Simulation summary

Calculations on AgSi (space group P21/m) (on the lattice of MgSi) with r²SCAN yield a mean nearest-neighbour (NN) spacing of 2.427 Å and an average distance from the Ag site to its 6 nearest neighbors of 2.895 Å.
With HSE, we obtain for RbKSb2S4 (space group C2) (+1.6% biaxial strain in the (001) plane, other dimensions held) a mean nearest-neighbour (NN) spacing of 2.652 Å, a minimum first-shell distance around Rb of 3.349 Å and a longest Rb–X distance (X = first-shell neighbor) of 3.416 Å.
Calculations on CuRuW2 (space group #65) with SOGGA11 yield a calculated band-gap energy of 0.00 eV.
Calculations on Cu3La4Ge (space group #25) with GGA-PBEsol yield a cell volume per atom of 24.1 Å³ per atom.
Calculations on Al4In2N3As3 (space group #156) with GGA-PBEsol yield a θD from elastic constants of 355.5 K.
Calculations on B7N5P2 (space group #119) with PET-OMat-S+D3(BJ) (machine-learned potential) yield a cell volume per atom of 7.3 Å³ per atom.
Calculations on WO3 (space group #129) (+3% shear deformation between [001] and [110]) with r²SCAN0 yield a calculated band-gap energy of 2.79 eV. Experimentally, unstrained WO3 (phase not stated) has a band gap of 2.6 eV (direct).
Calculations on LiTaOsGe (space group F-43m) with r²SCAN yield an isotropic average of the lattice thermal conductivity tensor at 300 K of 27.40 W/mK and an orientation-averaged phonon thermal conductivity at 300 K for isotopically pure material of 29.16 W/mK.
With rVV10, we obtain for ordered MgS0.6Te0.4 (space group #119) an enthalpy of formation of -1.26 eV per atom.
Calculations on ordered Sn0.5Ge0.5 (space group #129) with r²SCAN yield a density of states within about 0.2 eV of the Fermi energy of 0.447 states/eV per atom and a mean Fermi velocity ⟨vF⟩ of 11.65 10⁵ m/s.
Calculations on PdSrTe (space group #216) with PET-OMat-S (machine-learned potential) yield a lowest zone-center optical phonon frequency (negative if imaginary) of 63.64 1/cm.
Calculations on Bi2Cr3 (space group #166) with GGA-PBEsol yield an enthalpy of formation of 0.41 eV per atom.